Computed values

1. Hf₂SrBaO₆ [Pmm2], pressure: 3 GPa: GGA-PBE calculated minimum direct band gap 3.936 eV
2. Au₅HCl₄ [I4/mmm], pressure: 3 GPa: B3LYP calculated minimum direct band gap 1.328 eV